Computed values

crystal, space group, system, method, remark, result
orthorhombic HfZr2PtAu2Al3, Amm2, "gold-site indium (InAu), 1 in every 8 substituted", r2SCAN meta-GGA, -, energy of substitution 1.22 eV
tetragonal Co2HfSi2, I4/mmm, "hafnium-site zirconium (ZrHf), 1 in every 5 substituted", r2SCAN+rVV10+SOC, doubtful: it includes the strain energy of another functional's geometry, energy of substitution -0.30 eV
(001)-oriented monoclinic PdAu2Cu2Zn2 surface, C2/m, film 18.8 angstroms in thickness, DFT (PBEsol), -, γ_surf 1.53 J m⁻²
monoclinic In2Al5P2As5, Cm, "neutral arsenic vacancy defect (VAs) (site 4 of 5), 42 atoms per supercell", DFT (PBEsol), doubtful, net spin magnetisation per cell 0.500 μ_B; highest spin magnetic moment among all atomic sites 0.051 μ_B
tetragonal FeNi4, I4/m, -, EAM (force field), -, "modulus of rigidity (Hill average) 72.89 GPa; polycrystalline Young's modulus (Hill) 190.4 GPa; VRH Poisson's ratio 0.306; speed of sound (longitudinal, polycrystalline) 5.466 km/s; transverse wave speed cT in a polycrystalline solid 2.887 km/s; Debye temperature derived from elastic moduli 431.6 K"
chalcopyrite silver indium sulfide, I-42d, "indium-site phosphorus (PIn), 1 in every 8 substituted", PET-OMAD-S (machine-learned potential), -, energy of substitution 2.33 eV
rhombohedral carbon, R-3m, "substitutional phosphorus dopant (PC) (site 1 of 2), 1 in every 64 substituted", DFT-LDA, "doubtful: the moment doesn't fit the electron count, so bands are partly filled on this k-mesh", calculated E_LUMO − E_HOMO 0.000 eV
V3Ni4Si4, Immm, "Ge substituting for Si (8-fold site), 1 in 12", DFT (PBEsol), -, average DOS within approximately ±0.4 eV of the Fermi level 0.864 states/eV per atom; electron spin polarization in an energy window around EF 2.76 %; highest spin magnetic moment among all atomic sites 0.194 μ_B
LaSeO3F, P21/m, "(010) surface, 3.7 Å film", HSE12s, -, calculated electronic band gap 4.91 eV
rhombohedral La2PtAl6Si4, R-3m, -, DFT (PBEsol), -, average DOS within approximately ±0.4 eV of the Fermi level 0.298 states/eV per atom
CsNa2Bi, P-3m1, "(10-10) surface, 9.7 Å film", DFT (PBEsol), -, average DOS within approximately ±0.2 eV of the Fermi level 0.203 states/eV per atom
tetragonal Ca8Pt5Au, I-4, -, optPBE-vdW, -, average DOS within approximately ±0.4 eV of the Fermi level 0.395 states/eV per atom
monoclinic MgBrAt, C2/m, -, rVV10, -, mean atomic volume 32.7 Å³/atom
Zr8Si, I4/mmm, -, optB88-vdW, doubtful: it includes the strain energy of another functional's geometry, formation energy -0.15 eV atom⁻¹
monoclinic SnGe5Te6, Pm, "neutral tellurium vacancy defect (VTe) (site 1 of 4), supercell size: 24 atoms, reference: pure elements", r2SCAN meta-GGA, -, formation energy 1.71 eV
cubic cesium manganese chloride, Pm-3m, "manganese-site iron (FeMn), 1 in every 8 substituted", DD-PBE0, doubtful, calculated widest band gap in the vicinity of the Fermi level 4.779 eV